DFT results

crystal & space group & case & theory & remark & result \\
\hline
InSbSeTe2 & R3m & - & HSE06 hybrid DFT & doubtful: the step to a band edge, which was taken from another method's bands, may not hold here & computed smallest direct gap 0.397 eV \\
Ag1 Cs2 F6 Y1 & Fm-3m & (110)-plane biaxial strain: +4.5% & PET-MAD-S 1.6 (machine-learned potential) & - & volume 21 Å³/atom \\
Ag2 Eu1 Ga1 & Pnma & - & PBE+U & - & lattice constant a 8.111 Å; lattice constant b 7.486 Å; lattice constant c 6.022 Å \\
Au1 In2 & Fm-3m & - & GGA-PBE & - & density of states within about 0.2 eV of the Fermi level 0.350 states/eV per atom; mean Fermi velocity 11.67 10⁵ m/s; Drude plasma energy (mean over directions) 7.074 eV; resistivity times mean free path, ρλ (mean over directions) 11.81 10⁻¹⁶ Ω m² \\
Ba1 Cl6 Sr2 & P-6 & (0001) biaxial strain, ε_∥ = -4.5%, ε_⊥ = 0 & GGA-PBEsol & - & computed band gap 4.5 eV \\
Ir1 Pt1 Si4 Ti2 & Pm & [010] axis strained uniaxially by -0.5% & PET-MAD-S 1.6 (machine-learned potential) & - & volume 15 Å³/atom \\
MnFe2Pd4Ni5 & Pmm2 & +2.4% biaxial strain in the (100) plane & GGA-PBEsol & - & lattice constant a 3.579 Å; lattice constant b 3.778 Å; lattice constant c 11.10 Å; density 9.802 g/cm³; mean distance to the nearest neighbour 2.517 Å; shortest distance from Mn to its first shell of neighbours 2.584 Å \\
Pb3Sn2S4Se & Cm & - & GGA-PBEsol & doubtful & volume 27 Å³/atom \\
Ge1 Si11 & Cm & - & GFN1-xTB (tight binding) & - & volume 22 Å³/atom \\
FeB-type YNi & - & sheared by +2.25% between the [010] and [001] axes & GGA-PBEsol & - & density of states within about 0.2 eV of the Fermi level 0.759 states/eV per atom \\
GaSBr & Pmmn & -3.6% uniaxial strain along [010], other dimensions held & PBE+D3(BJ) & doubtful & static dielectric constant 18 \\
CdHgSTe & P3m1 & - & GGA-PBEsol & doubtful & shear modulus (Hill average) 12.20 GPa; Young's modulus (Hill average) 33.73 GPa; elastic constant C11 62.88 GPa; elastic constant C12 41.90 GPa; elastic constant C13 34.08 GPa; elastic constant C33 83.19 GPa \\
F1 I1 Pb1 & - & 2D sheet, +1.5% equibiaxial in-plane strain & vdW-DF-cx & - & electron affinity 4.3 eV \\
Nb1 W1 & Pm-3m & P = 4 GPa & GGA-PBEsol & - & computed band gap 0.0 eV \\
Nb2 Ti7 & P-6m2 & [0001] axis strained uniaxially by -0.8% & PET-OMat-S (machine-learned potential) & - & volume 17 Å³/atom \\
La2 O6 Si1 Zn1 & P4/mmm & - & optB88-vdW & - & mean electron effective mass 0.63 m_e \\
rubidium tetrafluoroborate (RbBF4) & P4/mbm & - & GGA-PBE & - & mean electron effective mass 0.53 m_e \\
Sr2PbZrO6 & P4/mmm & - & WC & - & mean electron effective mass 0.23 m_e \\
beta-germanium nitride & - & (0001)-plane biaxial strain: +1% & HSE06@PBE & - & computed band gap 2.9 eV \\
Li2 Nb1 O6 Ta1 & R3 & (0001)-plane biaxial strain: +1.2% & HSE06 hybrid DFT & - & computed band gap 5.0 eV \\
Ge1 S3 Se1 W1 & P3m1 & - & rev-vdW-DF2 & - & density 6.074 g/cm³; mean distance to the nearest neighbour 2.448 Å; lattice constant a 3.383 Å; lattice constant c 11.91 Å; mean distance from the Ge site to its 6 nearest neighbours 2.466 Å \\
linnaeite (tricobalt tetrasulfide) & - & (001) biaxial strain, ε_∥ = +2%, ε_⊥ = 0 & GGA-PBE & - & computed band gap 0.0 eV \\
Bi1 Sb3 Se3 Te3 & R3m & - & PET-OMat-S+D3(BJ) (machine-learned potential) & - & formation energy -0.2 eV/atom \\
CsCl-type cobalt aluminide & - & (110)-plane biaxial strain: +1% & r2SCAN meta-GGA & - & lowest optical phonon at the zone centre (negative if imaginary) 328.4 cm⁻¹ \\